r2SCAN meta-GGA gives Heusler ScAg2In a formation energy per atom of -0.34 eV per atom. r2SCAN+rVV10 predicts that Ba3GeO [Pnma] has a formation energy per atom of -1.56 eV per atom. r2SCAN meta-GGA gives BiInO4 [P2/c] a formation energy per atom of -1.30 eV per atom. r2SCAN+U gives SrCoRuO5 [P21/c] a formation energy per atom of -1.63 eV per atom. r2SCAN+U predicts that CrTiSbO6 [P42nm] has a formation energy per atom of -2.43 eV per atom. r2SCAN0 gives Sr26LuO27 [Fm-3m] a formation energy per atom of -2.95 eV per atom. r2SCAN meta-GGA gives YHfN2 [R-3m] a formation energy per atom of -1.94 eV per atom. r2SCAN+U gives GeV3O9 [P-1] a formation energy per atom of -2.19 eV per atom. r2SCAN+rVV10 gives Bi3AlS6 [P21/m] a formation energy per atom of -0.57 eV per atom. r2SCAN meta-GGA predicts that TaBe [Cmcm] has a formation energy per atom of -0.21 eV per atom. r2SCAN+rVV10 gives Ag16RhSn7Se16S8 [Pm] a formation energy per atom of -0.24 eV per atom. Experimentally, ThN (Fm-3m) has a formation enthalpy of -389 kJ/mol (NaCl type). DFT (PBEsol) predicts that rocksalt thorium nitride [Fm-3m] has a formation energy per atom of -1.68 eV per atom. r2SCAN0 predicts that Sr7MnZr8(BO3)16 [R-3] has a formation energy per atom of -3.18 eV per atom. r2SCAN meta-GGA gives ordered RhIn0.2Al0.8 [P4/mmm] a formation energy per atom of -1.03 eV per atom. r2SCAN meta-GGA gives LiPuBi [Pnma] a formation energy per atom of -0.71 eV per atom. r2SCAN meta-GGA gives Cu6Ge [R-3] a formation energy per atom of 0.01 eV per atom.